MgCdTe2 in P-4m2, point defect Mn(Mg) by r²SCAN+rVV10 with HSE06 band edges (remark: further charges may be stable) => number of unpaired electrons in the 0 charge state 5
Ba3SrZn2W2O12 in R3m, Zn-site vanadium, on the 3a site, fractional coordinates 0, 0, 0.12 by r²SCAN with HSE06 band edges (remark: further charges may be stable) => number of unpaired electrons in the +3 charge state 0.00, number of unpaired electrons in the +2 charge state 1, number of unpaired electrons in the +1 charge state 2, number of unpaired electrons in the 0 charge state 3
Ga5As3Se3 in Pmm2, point defect As(Se), Wyckoff position 2h (0.5, 0.35, 0.28) by r²SCAN+rVV10 with HSE06 band edges (remark: further charges may be stable) => number of unpaired electrons in the 0 charge state 1, number of unpaired electrons in the -1 charge state 0.00
double perovskite Ca2MgWO6, point defect W(Mg) by r²SCAN with HSE06 band edges => number of unpaired electrons in the -2 charge state 0.00
Mg4TeSe2S in P-4m2, Ni on Mg's site, site 2g at 0 0.5 0.15 by r²SCAN+rVV10 with HSE06 band edges => number of unpaired electrons in the +1 charge state 3, number of unpaired electrons in the 0 charge state 2, number of unpaired electrons in the -1 charge state 1
In4As3P in P-43m, Ni on In's site by r²SCAN+rVV10 with HSE06 band edges => number of unpaired electrons in the 0 charge state 3, number of unpaired electrons in the -1 charge state 2
C20H10BF2N3S4 in P-1, point defect V(N), 2i site at (0.26, 0.86, 0.28) by r²SCAN+rVV10 with HSE06 band edges => number of unpaired electrons in the 0 charge state 1, number of unpaired electrons in the -1 charge state 0.00
MgPdPt2O6 in Cmmm, Mg vacancy by r²SCAN with HSE06 band edges (remark: further charges may be stable) => number of unpaired electrons in the 0 charge state 2, number of unpaired electrons in the -1 charge state 1, number of unpaired electrons in the -2 charge state 0.00